Simulation summary

| formula | case | functional | remark | result |
|---|---|---|---|---|
| one substitutional phosphorus atom on the molybdenum sublattice 0.1 Å beneath the Mo/Si-terminated (110) facet of tetragonal-phase MoSi₂ | structural relaxation displaces phosphorus from the site | r2SCAN+rVV10 on rescaled rev-vdW-DF2 geometries | the same calculation in rev-vdW-DF2 missed its lab check on pure metals; metastable, as the impurity lies lower away from the site | ΔE for host + PH₃(g) → host with P in place of one Mo + 3/2 H₂(g) + Mo(s) 1.14 eV; seg. energy (ref. like site at depth 4.6 Å, negative favors this site) -3.89 eV |
| Ru in place of one Ni atom 3.4 Å below the ferromagnetic Ni(100) surface | - | RPBE on rescaled rev-vdW-DF2 geometries | the same calculation in rev-vdW-DF2 missed its lab check on pure metals | E_f(Ru_Ni) vs. solid Ru and FM bulk Ni 0.47 eV; seg. energy (ref. like site at depth 5.2 Å, negative favors this site) 0.04 eV |
| Br substituting for one Si atom in the top layer of the Ni/Si-terminated NiSi(010) surface | axis convention b < a < c, Br relaxes away from the substitutional site | r2SCAN+rVV10 on rescaled rev-vdW-DF2 geometries | the same calculation in rev-vdW-DF2 missed its lab check on pure metals | substitution energy of Br for Si (Br referenced to gas-phase HBr minus ½ H₂, Si to solid Si) -0.94 eV; seg. energy (ref. like site at depth 5.0 Å, negative favors this site) -4.44 eV |
| S in place of one Al atom in the top plane of the Al/Ni-terminated NiAl(110) surface | S relaxes off the site | RPBE on rescaled rev-vdW-DF2 geometries | the same calculation in rev-vdW-DF2 missed its lab check on pure metals | E_f(S_Al) referenced to H₂S(g) − H₂(g) and solid Al 0.94 eV; seg. energy (ref. like site at depth 4.2 Å, negative favors this site) -1.91 eV |
| Mo substituting for one W atom at a depth of 1.5 Å in W(100) | - | rev-vdW-DF2 | this method missed its lab check on pure metals | Mo-for-W substitution energy vs. solid molybdenum and tungsten -0.04 eV; seg. energy (ref. like site at depth 4.6 Å, negative favors this site) 0.00 eV |
| B in place of one Ta atom 4.2 Å below the Si-terminated TaSi2(10-12) surface | B relaxes off the site | BEEF-vdW on rescaled rev-vdW-DF2 geometries | the same calculation in rev-vdW-DF2 missed its lab check on pure metals; metastable, as the impurity lies lower away from the site | ΔE for host + BH₃(g) → host with B in place of one Ta + 3/2 H₂(g) + Ta(s) 3.94 eV |
| C in place of one Si atom in the top plane of the Si/Ti-terminated C54-TiSi2(131) surface | a < b < c setting, C relaxes off-site | rev-vdW-DF2 | this method missed its lab check on pure metals | reaction energy for C substitution on the Si site, consuming CH₄(g) and producing 2 H₂(g) and Si(s) 2.78 eV; seg. energy (ref. like site at depth 4.6 Å, negative favors this site) -1.30 eV |
| Ni substituting for one Cu atom at a depth of 1.2 Å in Cu(110) | - | r2SCAN+rVV10 on rescaled rev-vdW-DF2 geometries | the same calculation in rev-vdW-DF2 missed its lab check on pure metals | E_f(Ni_Cu) referenced to solid Cu and FM bulk Ni 0.10 eV; seg. energy (ref. like site at depth 3.7 Å, negative favors this site) 0.09 eV |
| one silver atom incorporated on the nickel sublattice of NiSi₂ at 3.8 Å below the silicon-terminated (111) face | - | r2SCAN+rVV10 on rescaled rev-vdW-DF2 geometries | the same calculation in rev-vdW-DF2 missed its lab check on pure metals; metastable, as a structure with a displaced host atom lies lower | E_f(Ag_Ni) vs. solid Ag and FM bulk Ni 3.87 eV |
| Ru in place of one Rh atom in the top plane of the Rh(100) surface | - | BEEF-vdW on rescaled rev-vdW-DF2 geometries | the same calculation in rev-vdW-DF2 missed its lab check on pure metals | Ru-for-Rh substitution energy vs. solid ruthenium and rhodium 0.47 eV; seg. energy (ref. like site at depth 3.7 Å, negative favors this site) 0.40 eV |
| P in place of one Rh atom 0.8 Å below the Si-terminated MnP-type RhSi(011) surface | axes b < a < c, P relaxes off the site | rev-vdW-DF2 | this method missed its lab check on pure metals; metastable, as the impurity lies lower away from the site | ΔE for host + PH₃(g) → host with P in place of one Rh + 3/2 H₂(g) + Rh(s) 1.39 eV |
| As in place of one Si atom in the top plane of the Si-terminated NbSi2(10-12) surface | - | RPBE on rescaled rev-vdW-DF2 geometries | the same calculation in rev-vdW-DF2 missed its lab check on pure metals | ΔE for host + AsH₃(g) → host with As in place of one Si + 3/2 H₂(g) + Si(s) -1.19 eV; seg. energy (ref. like site at depth 4.1 Å, negative favors this site) -1.18 eV |
| Mo in place of one Pt atom 2.3 Å below the Pt(111) surface | - | rev-vdW-DF2 | this method missed its lab check on pure metals | Mo-for-Pt substitution energy vs. solid molybdenum and platinum -1.97 eV; seg. energy (ref. like site at depth 4.6 Å, negative favors this site) -0.14 eV |
| Ge in place of one Mo atom 2.3 Å below the stepped Mo(321) surface | - | r2SCAN+rVV10 on rescaled rev-vdW-DF2 geometries | the same calculation in rev-vdW-DF2 missed its lab check on pure metals | Ge-for-Mo substitution energy vs. solid germanium and molybdenum 0.18 eV; seg. energy (ref. like site at depth 4.0 Å, negative favors this site) 0.11 eV |
| Ta in place of one Ru atom 2.2 Å below the Ru/Si-terminated CsCl-type RuSi(110) surface | - | r2SCAN+rVV10 on rescaled rev-vdW-DF2 geometries | the same calculation in rev-vdW-DF2 missed its lab check on pure metals | Ta-for-Ru substitution energy vs. solid tantalum and ruthenium 1.72 eV; seg. energy (ref. like site at depth 4.2 Å, negative favors this site) -0.59 eV |
| one hafnium atom incorporated on the iridium sublattice of IrSi at 0.6 Å below the silicon-terminated (011) face | axis convention b < a < c, Hf relaxes away from the substitutional site | r2SCAN+rVV10 on rescaled rev-vdW-DF2 geometries | the same calculation in rev-vdW-DF2 missed its lab check on pure metals | Hf-for-Ir substitution energy vs. solid hafnium and iridium 0.20 eV |
| CoSi₂(110) slab with one Mo atom substituted at the Si site 3.8 Å below its Co/Si-terminated surface | - | rev-vdW-DF2 | this method missed its lab check on pure metals | Mo-for-Si substitution energy vs. solid molybdenum and silicon 0.74 eV |
| one F-for-Si substitution 5.6 Å deep in ZrSi₂(021) with Si termination | axes c < a < b | BEEF-vdW on rescaled rev-vdW-DF2 geometries | the same calculation in rev-vdW-DF2 missed its lab check on pure metals | substitution energy of F for Si (F referenced to gas-phase HF minus ½ H₂, Si to solid Si) 1.24 eV |
| substitutional Mg at the Co site 4.3 Å below the Co/Si-terminated CoSi(100) surface | - | BEEF-vdW on rescaled rev-vdW-DF2 geometries | the same calculation in rev-vdW-DF2 missed its lab check on pure metals; the clean slab may be magnetic | E_f(Mg_Co) vs. solid Mg and FM bulk Co 2.28 eV |
| Zn substituting for one Pd atom at a depth of 3.9 Å in Pd(100) | - | RPBE on rescaled rev-vdW-DF2 geometries | the same calculation in rev-vdW-DF2 missed its lab check on pure metals | Zn-for-Pd substitution energy vs. solid zinc and palladium -1.47 eV |
| Ir(100) with one top-layer Ir atom replaced by In | - | RPBE on rescaled rev-vdW-DF2 geometries | the same calculation in rev-vdW-DF2 missed its lab check on pure metals; the real surface reconstructs, unlike this one | ΔE for host + InH₃(g) → host with In in place of one Ir + 3/2 H₂(g) + Ir(s) -3.10 eV; seg. energy (ref. like site at depth 3.8 Å, negative favors this site) -2.11 eV |
| single Pt-for-Al substitution in the surface plane of CoAl(110) with mixed Al/Co termination | - | RPBE on rescaled rev-vdW-DF2 geometries | the same calculation in rev-vdW-DF2 missed its lab check on pure metals | Pt-for-Al substitution energy vs. solid platinum and aluminum 0.93 eV |
| Ni-terminated δ-Ni₂Si(100) with Hf substituted for one Si atom 3.5 Å below the surface | indices refer to a cell with b < a < c | rev-vdW-DF2 | this method missed its lab check on pure metals; the clean slab may be magnetic; metastable, as a structure with a displaced host atom lies lower | Hf-for-Si substitution energy vs. solid hafnium and silicon 0.94 eV |
| substitutional N at the Al site 4.2 Å below the Al/Ru-terminated RuAl(110) surface | structural relaxation displaces nitrogen from the site | r2SCAN+rVV10 on rescaled rev-vdW-DF2 geometries | the same calculation in rev-vdW-DF2 missed its lab check on pure metals; the slab may have a lower magnetic state | ΔE for host + NH₃(g) → host with N in place of one Al + 3/2 H₂(g) + Al(s) 4.84 eV |
| Ru-site Cu in amorphous Ru₃₇Ta₃₇N₂₆ | mean of the per-site values | r2SCAN | not checked against measurements; a learned potential made the glass; only 2 sites gave a value | energy of substitution with Cu and Ru chemical potentials taken from the bulk elements 0.70 eV |
| Ti-site Ag in amorphous Ti₄₂C₁₇N₄₁ | mean of the per-site values | RPBE on r2SCAN geometries | not checked against measurements; a learned potential made the glass | energy of substitution with Ag and Ti chemical potentials taken from the bulk elements 4.51 eV |
| Sc substituting for one Ru atom at a depth of 4.2 Å in Ru(0001) | - | BEEF-vdW on rescaled rev-vdW-DF2 geometries | the same calculation in rev-vdW-DF2 missed its lab check on pure metals | Sc-for-Ru substitution energy vs. solid scandium and ruthenium -0.27 eV |
| one Mg-for-Al substitution 4.0 Å deep in Al₃Ti(110) with Al termination | - | RPBE on rescaled rev-vdW-DF2 geometries | the same calculation in rev-vdW-DF2 missed its lab check on pure metals | Mg-for-Al substitution energy vs. solid magnesium and aluminum 1.02 eV |
| P in place of one Nb atom 2.2 Å below the Nb(110) surface | - | RPBE on rescaled rev-vdW-DF2 geometries | the same calculation in rev-vdW-DF2 missed its lab check on pure metals | ΔE for host + PH₃(g) → host with P in place of one Nb + 3/2 H₂(g) + Nb(s) -0.47 eV; seg. energy (ref. like site at depth 4.6 Å, negative favors this site) 0.44 eV |
| one Ti-for-Sc substitution 2.6 Å deep in ScSi(010) with Sc termination | axes c < a < b | RPBE on rescaled rev-vdW-DF2 geometries | the same calculation in rev-vdW-DF2 missed its lab check on pure metals | Ti-for-Sc substitution energy vs. solid titanium and scandium 0.43 eV; seg. energy (ref. like site at depth 4.8 Å, negative favors this site) 0.01 eV |
| one titanium atom incorporated on the platinum sublattice of PtSi at 4.0 Å below the silicon-terminated (011) face | indices refer to a cell with b < a < c | BEEF-vdW on rescaled rev-vdW-DF2 geometries | the same calculation in rev-vdW-DF2 missed its lab check on pure metals | Ti-for-Pt substitution energy vs. solid titanium and platinum 0.26 eV |